DFT results

1. CoPtRuO6 in P-31c: r²SCAN+U mean Bader basin volume (Co) 9.0 Å³, mean Bader basin volume (Pt) 11.8 Å³, mean Bader basin volume (Ru) 9.7 Å³, mean Bader basin volume (O) 10.9 Å³